Simulation summary

1. Si0.5Ge0.5(100)-(2×1) surface, each dimer atom capped by one F, etch step F2(g) → 2 F (together on a further Si), with the surface's Ge-Si and Si-F parted, and Ge-F formed (the first reaction of F2 near the Ge-Si back bond of (*Si)GeF3; once the site has reacted with 2 F2), near the site: one Si atom starts bonded to Si at 2.35, Si at 2.37, Si at 2.37, Ge at 2.38 Å, 1.22 nm² cell: r2SCAN+rVV10 (remark: one random arrangement of the alloy) ZPVE correction to the adsorption energy before reaction 0.02 eV, zero-point contribution to the reaction energy, referenced to the separated reactants and taken to the product 0.08 eV
2. bare Ru(0001), reaction CCTBA → CO* + C11H10Co2O5* (dissociative adsorption), 1.01 nm² cell: r2SCAN+rVV10 change in zero-point energy on adsorption, before reaction 0.00 eV, ΔE_ZPE of the product state, referenced to the separated reactants -0.11 eV